When BaSc2FeO6 [R-3] is calculated with CHGNet 0.3.0 (machine-learned potential) (remark: without LO-TO splitting), the highest Γ-point phonon frequency is 548 1/cm.

We ran PET-OMat-S (machine-learned potential) on Cu₃Co₂PtNi₂ [Fmmm] (remark: without LO-TO splitting) and found that its highest Γ-point phonon frequency is 275 1/cm.

When Co5Ga3 [Cmmm] is calculated with PET-OMat-S (machine-learned potential) (remark: without LO-TO splitting), the highest Γ-point phonon frequency is 280 1/cm.

We ran PET-OMat-S+D3(BJ) (machine-learned potential) on C4HClN2S2 [P21/c] (remark: without LO-TO splitting) and found that its highest Γ-point phonon frequency is 3111 1/cm.